DFT results

crystal	case	theory	remark	molecular E_ads, negative for exothermic adsorption [eV]
bare Mo(110)	MoO2Cl2 adsorbed on a full inhibitor layer of butyl(dimethylamino)dimethylsilane (bound by SiMe2(nBu)(NMe2) → SiC8H20N* + ½ H2; 2.0 per nm²), 1.54 nm² cell	optB88-vdW//r²SCAN+rVV10	not checked against measurements; the adsorbed precursor is ionized, so this holds only at about one per cell	-1.21
a-Al2O3 with a surface OH coverage of 7.2 per nm²	tetrakis(dimethylamido)hafnium adsorbed on a full inhibitor layer of acetic acid (bound by AcOH + OH* → C2H3O2* + H2O; 5.4 per nm²), supercell area of 1.11 nm²	optB88-vdW//r²SCAN+rVV10	not checked against measurements; one patch of a glass that a learned potential made; the reference layer relaxed to a lower form; the slab has a lower form	-1.24
a-Si3N4 surface bearing 4.3 NH2 groups and 4.3 NH groups per nm²	MoO2Cl2 adsorbed on a full inhibitor layer of 2,2,6,6-tetramethyl-3,5-heptanedione (enol) (bound by Hthd + NH2* → C11H19O2* + NH3; 1.7 per nm²), less one molecule per cell,, supercell area of 1.16 nm²	r²SCAN+rVV10	not checked against measurements; one patch of a glass that a learned potential made; the reference layer relaxed to a lower form; the slab has a lower form	-1.08
a-SiO2 with a surface OH coverage of 4.1 per nm²	bis(cyclopentadienyl)dimethylhafnium adsorbed on a full inhibitor layer of bis(dimethylamino)dimethylsilane (bound by SiMe2(NMe2)2 + H* → SiC4H12N* + C2H7N; 2.1 per nm²), supercell area of 1.45 nm²	optB88-vdW//r²SCAN+rVV10	not checked against measurements; one patch of a glass that a learned potential made; the slab has a lower form	-1.15
pristine Cu(111)	(cyclopentadienyl)tris(dimethylamido)hafnium adsorbed on a full inhibitor layer of 1,3-dimethylimidazol-2-ylidene (bound by IMe → C5H7N2* + ½ H2; 3.4 per nm²), less one molecule per cell,, supercell area of 1.48 nm²	rev-vdW-DF2//r²SCAN+rVV10	not checked against measurements	-0.77
pristine Ru(0001)	tetrakis(dimethylamido)hafnium adsorbed on a full inhibitor layer of HCOOH (bound by HCOOH → CHO2* + ½ H2; 7.6 per nm²), supercell area of 1.57 nm²	rev-vdW-DF2//r²SCAN+rVV10	not checked against measurements	-0.80
4H-SiC(0001) with each outermost Si atom capped by a single OH	aniline adsorbed, supercell area of 0.98 nm²	rev-vdW-DF2//r²SCAN+rVV10	not checked against measurements; on the hexagonally stacked one of this polytype's two terraces	-0.55
a-HfO2 with a surface OH coverage of 6.7 per nm²	HfCl4 adsorbed on a full inhibitor layer of butylphosphonic acid (bound by BuPO3H2 + OH* → PC4H10O3* + H2O; 3.3 per nm²), less one molecule per cell,, supercell area of 1.19 nm²	r²SCAN+rVV10	not checked against measurements; includes a rearrangement of the surface; one patch of a glass that a learned potential made	-1.84
TiN(111), with a full layer of O in the places of the next N, and H on one O in three	(cyclopentadienyl)trimethoxohafnium adsorbed, 0.93 nm² cell	optB88-vdW//r²SCAN+rVV10	not checked against measurements; crowded by its periodic images	-1.67
pristine W(110)	tetrakis(tert-butoxo)hafnium adsorbed on a full inhibitor layer of trimethoxy(propyl)silane (bound by Si(nPr)(OMe)3 → SiC5H13O2* + CH2O* + ½ H2; 2.0 per nm²), less one molecule per cell,, supercell area of 1.48 nm²	r²SCAN+rVV10	not checked against measurements; the reference layer relaxed to a lower form	-1.29
hydroxylated monoclinic ZrO2(-111), with 4.5 bridging OH per nm²	H2O adsorbed on a full inhibitor layer of butanal (bound by butanal + H* → C4H9O*; 3.0 per nm²), 1.33 nm² cell	r²SCAN+rVV10	this method missed its lab check on layers' densities and losses	-1.32
amorphous WO3 with 4.1 OH/nm² (model of the native oxide on W)	dimethylbis(methylcyclopentadienyl)hafnium adsorbed, supercell area of 1.46 nm²	optB88-vdW//r²SCAN+rVV10	not checked against measurements; one patch of a glass that a learned potential made	-1.18
a-TiO2 with a surface OH coverage of 4.1 per nm²	MoO2Br2 adsorbed, supercell area of 1.46 nm²	HSE06-D3(BJ)//r²SCAN+rVV10	not checked against measurements; one patch of a glass that a learned potential made	-1.32
native copper oxide modeled as Cu2O(100) with 5.6 bridging OH nm⁻²	HfCl4 adsorbed on a full inhibitor layer of ethanol (bound by EtOH + OH* → C2H5O* + H2O; 5.6 per nm²), supercell area of 1.43 nm²	optB88-vdW//r²SCAN+rVV10	not checked against measurements	-0.46
a-Ta2O5 with a surface OH coverage of 4.7 per nm²	HfCl4 adsorbed on a full inhibitor layer of aniline (bound by aniline + OH* → C6H6N* + H2O; 3.9 per nm²), less one molecule per cell,, supercell area of 1.27 nm²	r²SCAN+rVV10	not checked against measurements; one patch of a glass that a learned potential made; the slab has a lower form	-1.14